First-principles data

crystal	case	method	remark	log10 uptake rate ratio (H-terminated Si/SiO2) at 150 °C	log10 uptake rate ratio (H-terminated Si/SiO2) at 250 °C	log10 uptake rate ratio (H-terminated Si/SiO2) at 350 °C
H-terminated Si(100)-(2×1) (one H per dimer atom) vs. a-SiO2 (4.1 OH/nm²)	initial uptake of tricarbonyl(trimethylenemethane)ruthenium after the inhibitor butylphosphonic acid (100 Pa; a layer with a one-molecule gap in each cell wherever it stays), P_prec = 10 Pa	transition-state theory on optB88-vdW//r2SCAN+rVV10 (no better than guessing on published processes)	r2SCAN+rVV10 missed its lab check on sticking probabilities; first steps on ideal surfaces, not a film's selectivity; one patch of a glass that a learned potential made; the reference surface relaxed to a lower form; the slab has a lower form; this approach missed its lab check on selectivity; uptake on H-terminated Si is rough; uptake on SiO2 may be too high	-6.7	-5.0	-3.8